Simulation summary

* MgVO$_{3}$ (Cmcm): r2SCAN-L largest spin moment on one atom 0.988 μB
* niobium diselenide (P6$_{3}$/mmc), substitutional antimony on the niobium site (site 1 of 2), site fraction 1/12: rVV10 lattice constant a 3.585 Å, lattice constant c 24.88 Å, mean distance from the doped site to its 6 nearest neighbours 2.775 Å, change in volume per atom 2.558 %